{"compound": "Al(CH3CH(CH2)CH3)2Cl(ad) → Al(CH3CH(CH2)CH3)2(ad) + Cl(ad) on Ni2Al3(10-11) (Al-terminated)", "method": "rev-vdW-DF2", "d(Al–Cl) at the transition state for the bond being cleaved [Å]": 2.88, "TS imaginary mode frequency with a frozen slab (absolute value) [cm⁻¹]": 82, "net Bader charge on the adsorbate in the activated complex [e]": -1.33, "zero-point energy correction to the forward activation energy [eV]": 0.03}
{"compound": "gas-phase ligand-exchange reaction In(C2H5)2F + Zn(C2H5)2 → In(C2H5)3 + Zn(C2H5)F", "method": "transition-state theory with Eckart tunneling on PBE0-D3(BJ)//ωB97X-D3(BJ)", "remark": "not checked against measurements; part of the path wasn't followed, so the barrier may be higher; overstated, as the saddle lies below the reactants", "log10 k_HPL at 100 °C (k in cm³/molecule/s)": -11.3, "log10 k_HPL at 200 °C (k in cm³/molecule/s)": -11.4, "log10 k_HPL at 300 °C (k in cm³/molecule/s)": -12.0, "log10 k_HPL at 400 °C (k in cm³/molecule/s)": -12.6}
{"compound": "Ga_As defect near the HfO2-on-GaAs(110) interface", "system": "interface 1 (HfO2 on the upper (110) face of GaAs), 7.3 Å into GaAs, bonded to 4 Ga", "method": "HSE06", "remark": "one site in one model", "M_tot (spin) for charge state +1 [μ_B]": 1, "shortest bond distance from the Ga atom, to a neighboring Ga, charge state +1 [Å]": 2.402, "IAO charge on the gallium atom (q = +1) [e]": -0.07, "highest Hirshfeld atomic spin density, on Ga, q = +1 [μ_B]": 0.24}
{"compound": "dissociation of adsorbed SiH2I2 into SiH2I* and I* on Si-terminated NbSi2(10-12) bearing 7.8 CH3 per nm²", "system": "in-plane cell area 1.53 nm²", "method": "RPBE//rev-vdW-DF2", "remark": "not checked against measurements; the surface itself rearranges; an adsorbed state may be short-lived; it may split as it lands; may include a further rebuilding of the surface", "ΔE_rxn (species adsorbed separately) [eV]": 0.19}
{"compound": "SiO2/4H-SiC structure (polar faces) after nitridation", "system": "C atom (bonded to 4 Si at 1.88 to 1.91 Å; 2.8 Å from the defect's centre; 1.3 Å into the 4H-SiC from the interface at the Si face (0001) of 4H-SiC) at interstitial H (charge 0; spin moment 1 μB; 1.5 Å into the amorphous SiO2 from the interface at the Si face (0001) of 4H-SiC) in a stack", "method": "PBEsol ΔSCF on HSE06 geometries", "remark": "atoms' shifts narrowly missed their lab check; one small model of the interface; the mean of any spin-split line; includes a wider rearrangement of the stack; atoms move off their sites", "C 1s CLS vs. the mean BE inside defect-free 4H-SiC [eV]": 0.15}
{"compound": "ruthenium monosilicide (RuSi)", "space_group": "Pm-3m, no. 221", "system": "strained along the (100) plane normal, no lateral cell relaxation", "method": "r2SCAN", "remark": "run without spin, though a magnetic state lies lower at the highest stress", "energy relative to the unstrained structure at 1.2% tensile strain [meV/atom]": 2.9, "energy relative to the unstrained structure at 3% tensile strain [meV/atom]": 17.3, "energy relative to the unstrained structure at 6% tensile strain [meV/atom]": 64.7, "energy relative to the unstrained structure at 9% tensile strain [meV/atom]": 135.1}
{"compound": "amorphous gallium zinc oxide with an atomic Ga:Zn ratio of 5:1", "system": "O atom (bonded to 3 Ga and 1 Zn; to 3 Ga without the defect; 3.33 Å from the defect) at an O vacancy (charge 0; the missing O was bonded to 3 Ga; nearest metals Ga at 1.2 Å, Ga at 1.7 Å, Ga at 2.6 Å, Ga at 3.1 Å and Ga at 3.1 Å)", "method": "HSE06 on r2SCAN geometries", "remark": "such values missed their lab check; a learned potential made the glass; includes a lasting rearrangement of the glass; the sign means little, as η is near 1", "¹⁷O quadrupolar coupling constant C_Q [MHz]": -3.81}
{"compound": "Al0.75Sc0.25N (wurtzite), Hf content 6.25% of cation sites, compensating cation vacancies 2.08% of cation sites", "system": "Al32Sc12Hf3N48 SQS (one configuration), (0001) film strained biaxially by -3%, homogeneous +P to -P or reverse switching through the layered hexagonal structure", "method": "PBEsol", "remark": "the same calculation in r2SCAN+rVV10 missed its lab check; real films switch at far lower fields", "intrinsic coercive field from max. dE/dP along the path, forward switching [MV/cm]": 28.5, "E_c,int from the path's maximum slope, backward direction [MV/cm]": 29.1}
{"compound": "monoclinic gallium oxide", "system": "N_O–Vac_Ga center, 4 O around the Ga site (mean 1.84 Å) and 3 Ga around the O site (mean 1.87 Å), M = 2 μ_B for charge 0, 1 μ_B for charge -1", "method": "DD-r2SCAN", "remark": "one charge is never the lowest (negative U); the host also self-traps holes; such values missed their lab check", "luminescence band width at 0 K for capture of a hole by the defect with charge -1 [eV]": 0.55}
{"compound": "Zr solute at the (11-23)[1-100] symmetrical tilt grain boundary in hcp Ru", "system": "area per solute atom of 0.83 nm²", "method": "r2SCAN", "remark": "only its sign was checked against measurements; the host has moments that may be an artifact", "solute-induced change in the work of separation per solute atom in the Rice-Wang model, solute staying where cleavage leaves it (negative = embrittling) [eV]": -0.22, "solute-induced change in work of separation, without solute migration to a more stable surface site [J m⁻²]": -0.04}
{"compound": "substitutional H on an O site in amorphous indium lanthanum oxide (In/La = 5/1)", "method": "HISS", "remark": "a learned potential made the glass; not checked against measurements; some of its traps are shallow in r2SCAN, and may ionise in a larger cell", "site-to-site standard deviation of the +1/-1 thermodynamic transition level [eV]": 0.43, "site-to-site standard deviation of the +1/-1 thermodynamic transition level, allowing any energy-lowering hop in each charge state [eV]": 0.33}
{"compound": "one Cl atom replacing one O atom in a-InGaZnO4 cooled at a rate of 3 K ps⁻¹", "system": "O site, original bond lengths 1.87 Å (Ga), 2.06 Å (Zn), 2.12 Å (In)", "method": "r2SCAN", "remark": "a learned potential made the glass; not checked against measurements; one site in one model", "Fermi level, counted upwards from the conduction band minimum, at which the ion takes two electrons and parts into a neutral O vacancy and a distant ion (charge +1) [eV]": 0.84}
{"compound": "the aqueous cleavage of the Si-N bond of Si(CH3)(NH2)2-NHSiH3 (a cluster model of SiCN) by F⁻ with NH4⁺", "system": "3 further explicit waters, etchant at 1 mol/L, its parts already together, an alternative to the lowest path found, associative path", "method": "PBE0-D3(BJ)/SMD//B3LYP-D4", "remark": "this method missed its lab check; ωB97M-V's Si-N barriers are far below those from measured etch rates", "ΔG‡ at 25 °C (maximum rise in G from the reactants or any prior minimum) [kJ mol⁻¹]": 78.4}
{"compound": "intermediate in the gas-phase ligand metathesis WOF4 + In(CH3)3 → WO(CH3)F3 + In(CH3)2F", "system": "spin multiplicity 1, containing both the breaking and the forming bonds", "method": "ωB97X-D3(BJ)", "ΔS(298 K, 1 bar) relative to separated reactants [J/(mol K)]": -183.1, "net Hirshfeld charge on the first reactant moiety [e]": -0.07}
{"compound": "hydroxylated α-cristobalite SiO2(101) with 4.9 single silanols per nm²", "system": "reaction O-SbCl2* + Te(SiMe3)2 → O-SbCl(Te(SiMe3))* + SiMe3Cl (ligand swap with a co-reactant; following O-H* + SbCl3 → O-SbCl2* + HCl; the grafted Sb is bonded to one O of the surface), A = 1.63 nm² per surface cell", "method": "transition-state theory on rev-vdW-DF2//r2SCAN+rVV10", "remark": "not checked against measurements", "log10(k/s⁻¹) from the adsorbed state at 100 °C": 0.4, "log10(k/s⁻¹) from the adsorbed state at 200 °C": 2.8, "log10(k/s⁻¹) from the adsorbed state at 300 °C": 4.3, "log10(k/s⁻¹) from the adsorbed state at 400 °C": 5.4}
{"compound": "atomic O overlayer on Rh(100)", "system": "5.2 × 10¹⁴ O atoms/cm²", "method": "rev-vdW-DF2", "remark": "this method missed its lab check on pure metals", "average adsorption energy per O atom relative to H2O(g) − H2(g), negative if exothermic [eV]": 0.33}